Simulation summary

formula & space group & theory & longitudinal speed of sound in a polycrystal [km/s] & transverse speed of sound in a polycrystal [km/s] & elastic Debye temperature [K] \\
\hline
cubic scandium gold germanide (ScAuGe) & #216 & PET-OMAD-S (machine-learned potential) & 4.283 & 2.107 & 260.3 \\